With PBEsol, we obtain for Cd2BiSbO6 (R-3) a wavenumber of the lowest-lying optical phonon at the Brillouin zone centre (negative if imaginary) of 71.61 cm-1, an average high-frequency dielectric constant of 5.741, a mean long-wavelength refractive index of 2.396 and an optical anisotropy Δn (n_e − n_o) of -0.158.